Computed values

[GGA-PBEsol] TaWMo6 in Pm, (001) plane strained biaxially by -0.5%: d_max from Ta to its first coordination shell = 2.769 Å, ε⊥ (normal to the (001) plane) = 0.483 %
[GGA-PBEsol] fcc CrH2 (remark: not the ground state): mean atomic volume = 5.5 A^3/atom
[PET-OMat-S (machine-learned potential)] CoCuAl6 in P-6m2: formation energy = -0.17 eV/atom
[GGA-PBE] NbW2Mo in Pmmm: d_max from Nb to its first coordination shell = 2.782 Å